Task: estimate the r2SCAN result for orthorhombic Ga2AuNb3 (space group Cmmm, No. 65).
Answer: mean Bader basin volume (Nb) 15.4 Å³, mean Bader basin volume (Au) 21.6 Å³ and mean Bader basin volume (Ga) 16.2 Å³

Q: What does r2SCAN+rVV10 give for Pd2SnTe3 (space group P-3m1)?
A: The permittivity at 633 nm (ε1) is -14 and the permittivity at 633 nm (ε2) is 23.

Q: What does r2SCAN+U+rVV10 give for tetragonal Mn2Cs3Br2Cl5 (space group I4/mmm, No. 139)?
A: The nearest neighbours (Mn–Cl) is 2.56 Å, the nearest neighbours (Mn–Br) is 2.67 Å and the nearest neighbours (Cs–Cl) is 3.53 Å.

Task: estimate the r2SCAN shifted to the HSE06 gap result for rhombohedral Li4NCl (space group R-3m, No. 166).
Answer: refractive index at 589 nm (across c) 1.97 and refractive index at 589 nm (along c) 2.01

Task: estimate the r2SCAN result for sillimanite (Al2SiO5) (space group Pnma, No. 62).
Answer: field gradient Vzz (Si) -1.72 ×10²¹ V/m² and field gradient's asymmetry (Si) 0.16

Task: estimate the r2SCAN result for cubic TaScRa2O6 (space group Fm-3m, No. 225).
Answer: electron effective mass 0.71 m_e

Task: estimate the r2SCAN result for MnAu5Zn4 (space group P4/mmm).
Answer: permittivity at 633 nm (ε1) -13 and permittivity at 633 nm (ε2) 9.0

Task: estimate the r2SCAN result for orthorhombic W5Ta6Ti (space group Immm, No. 71).
Answer: bulk modulus 238 GPa

Task: estimate the r2SCAN result for hexagonal Bi4Rh6Sr (space group P-6m2, No. 187).
Answer: reflectance (450 nm) 48 %, reflectance (550 nm) 54 %, reflectance (633 nm) 54 % and reflectance (650 nm) 54 %

Q: What does HSE06 give for NaAg2Br4 (space group Imma)?
A: The calculated band gap is 0.00 eV.

Task: estimate the r2SCAN result for La2Th2S7 (space group Imm2).
Answer: electron mass (along b) 0.48 m_e, electron mass (along a) 0.58 m_e and electron mass (along c) 0.88 m_e

Task: estimate the r2SCAN result for hexagonal Ni5Sr (space group P6/mmm, No. 191).
Answer: bulk modulus 126 GPa

Task: estimate the r2SCAN result for Zn2InVO6 (space group C2/c).
Answer: electron mass (along b) 1.3 m_e, electron mass (at 10° from a) 1.4 m_e and electron mass (at 10° from the normal to the ab plane) 2.9 m_e

Task: estimate the r2SCAN+rVV10 result for monoclinic OsRb2Br4F2 (space group C2/m, No. 12).
Answer: field gradient Vzz (Rb) 2.14 ×10²¹ V/m², field gradient's asymmetry (Rb) 0.31, quadrupole coupling size (Rb) 6.92 MHz, highest NQR line (Rb) 3.51 MHz, field gradient Vzz (Br) 37.6 ×10²¹ V/m² and field gradient's asymmetry (Br) 0.25

Q: What does r2SCAN give for hexagonal AlHf4C2O (space group P-6m2, No. 187)?
A: The absorption of a small sphere in water (400 to 700 nm) is 16 μm²/μm³ and the absorption of a small sphere in water (700 to 1350 nm) is 4.6 μm²/μm³.

Task: estimate the r2SCAN result for WIr3 (space group Pmmn).
Answer: absorption of a small sphere in water (400 to 700 nm) 6.2 μm²/μm³ and absorption of a small sphere in water (700 to 1350 nm) 2.7 μm²/μm³